{"formula": "hydrogenated amorphous carbon (a-C:H, 36 at.% H, C96H54 cell)", "case": "one HF molecule", "xc": "rev-vdW-DF2 on r²SCAN+rVV10 geometries", "remark": "not checked against measurements; the glass is a bond-switching model", "median lowest-site insertion energy E_ins (5 cells, free-gas reference, negative = bound) [eV]": -0.50}
{"formula": "amorphous Si36O75H6 cell representing SiO2 with one OH per six silicon atoms", "case": "one Xe atom", "xc": "rev-vdW-DF2 on r²SCAN+rVV10 geometries", "remark": "not checked against measurements; the glass is a bond-switching model", "median lowest-site insertion energy E_ins (5 cells, free-gas reference, negative = bound) [eV]": -0.24}
{"formula": "organosilicate glass (SiCOH) with one methyl group to three Si (modelled as Si30C10O55H30)", "case": "one Ne atom", "xc": "PBE0-D3(BJ) on r²SCAN+rVV10 geometries", "remark": "not checked against measurements; the glass is a bond-switching model", "median lowest-site insertion energy E_ins (5 cells, free-gas reference, negative = bound) [eV]": -0.07}
{"formula": "borophosphosilicate glass with a 3:2:14 molar ratio of boron to phosphorus to silicon (model composition Si28B6P4O75)", "case": "one Ar atom", "xc": "rev-vdW-DF2 on r²SCAN+rVV10 geometries", "remark": "not checked against measurements; the glass is a bond-switching model", "median lowest-site insertion energy E_ins (5 cells, free-gas reference, negative = bound) [eV]": -0.18}
{"formula": "Al2SiO5 in the amorphous state", "case": "one N2 molecule", "xc": "rev-vdW-DF2 on r²SCAN+rVV10 geometries", "remark": "not checked against measurements; a learned potential made the glass; in some cells counted from a lower form of the glass", "median lowest-site insertion energy E_ins (5 cells, free-gas reference, negative = bound) [eV]": 0.22}
{"formula": "amorphous SiO2 (densified)", "case": "one H2O molecule", "xc": "PBE0-D3(BJ) on r²SCAN+rVV10 geometries", "remark": "not checked against measurements; the glass is a bond-switching model", "median lowest-site insertion energy E_ins (5 cells, free-gas reference, negative = bound) [eV]": -0.49}
{"formula": "amorphous Si36F8O68 representing fluorosilicate glass (SiOF) with 7 at.% F", "case": "one H2 molecule", "xc": "r²SCAN on r²SCAN+rVV10 geometries", "remark": "not checked against measurements; the glass is a bond-switching model", "median lowest-site insertion energy E_ins (5 cells, free-gas reference, negative = bound) [eV]": -0.04}
{"formula": "amorphous SiN:H containing 20 at.% hydrogen (modeled as Si44N62H26)", "case": "one CH4 molecule", "xc": "PBE0-D3(BJ) on r²SCAN+rVV10 geometries", "remark": "not checked against measurements; the glass is a bond-switching model", "median lowest-site insertion energy E_ins (5 cells, free-gas reference, negative = bound) [eV]": 0.20}
{"formula": "hydrogenated amorphous silicon (a-Si:H) containing 10% hydrogen (H12Si108 supercell)", "case": "one Ar atom", "xc": "rev-vdW-DF2 on r²SCAN+rVV10 geometries", "remark": "not checked against measurements; a learned potential made the glass", "median lowest-site insertion energy E_ins (5 cells, free-gas reference, negative = bound) [eV]": 0.11}
{"formula": "Si42C10O64 model of amorphous silicon oxycarbide containing 9 at.% carbon and no hydrogen", "case": "one H2 molecule", "xc": "rev-vdW-DF2 on r²SCAN+rVV10 geometries", "remark": "not checked against measurements; the glass is a bond-switching model", "median lowest-site insertion energy E_ins (5 cells, free-gas reference, negative = bound) [eV]": -0.14}
{"formula": "amorphous hydrogenated silicon carbide (a-SiC:H) containing 42 at.% hydrogen (Si40C44H60 model)", "case": "one NO molecule", "xc": "r²SCAN on r²SCAN+rVV10 geometries", "remark": "not checked against measurements; the glass is a bond-switching model; the search can miss sites where the gas takes an electron or reacts", "median lowest-site insertion energy E_ins (5 cells, free-gas reference, negative = bound) [eV]": 0.02}
{"formula": "amorphous Si4O5N2", "case": "one Cl2 molecule", "xc": "rev-vdW-DF2 on r²SCAN+rVV10 geometries", "remark": "not checked against measurements; a learned potential made the glass; for the intact gas, which may also react with the glass", "median lowest-site insertion energy E_ins (5 cells, free-gas reference, negative = bound) [eV]": -0.01}
{"formula": "organosilicate glass (SiCOH) with one methyl group to each Si (modelled as Si22C22O33H66)", "case": "one Ne atom", "xc": "PBE0-D3(BJ) on r²SCAN+rVV10 geometries", "remark": "not checked against measurements; the glass is a bond-switching model", "median lowest-site insertion energy E_ins (5 cells, free-gas reference, negative = bound) [eV]": -0.06}
{"formula": "SiOCN (amorphous, 11 at% H, model formula Si40O40N18C10H14)", "case": "one NH3 molecule", "xc": "r²SCAN on r²SCAN+rVV10 geometries", "remark": "not checked against measurements; the glass is a bond-switching model", "median lowest-site insertion energy E_ins (5 cells, free-gas reference, negative = bound) [eV]": -0.51}
{"formula": "amorphous SiCN:H dielectric whose H atomic fraction is 21% (represented by Si46N32C26H28)", "case": "one H2 molecule", "xc": "r²SCAN+rVV10", "remark": "not checked against measurements; the glass is a bond-switching model; for the intact gas, which may also react with the glass", "median lowest-site insertion energy E_ins (5 cells, free-gas reference, negative = bound) [eV]": -0.15, "solution energy E_sol including ZPE at the lowest-energy site (vs. the free gas, negative = bound, median of 5 cells) [eV]": -0.09}
{"formula": "porous carbon-doped oxide (SiCOH) with a methyl-to-silicon ratio of 2:3 (Si27C18O45H54 supercell)", "case": "one H2 molecule", "xc": "rev-vdW-DF2 on r²SCAN+rVV10 geometries", "remark": "not checked against measurements; the glass is a bond-switching model", "median lowest-site insertion energy E_ins (5 cells, free-gas reference, negative = bound) [eV]": -0.10}